DFT (r2SCAN) gives NaCaN4 (I4_1/amd) a bulk modulus K of 59 GPa.

DFT (r2SCAN) predicts that Cd2ZnBr6 (P-31m) has a bulk modulus K of 14 GPa.

DFT (r2SCAN) gives Ga2GeO5 (P-1) a bulk modulus K of 157 GPa.

DFT (PBEsol) gives NbReSi (P-62m) a bulk modulus K of 263 GPa.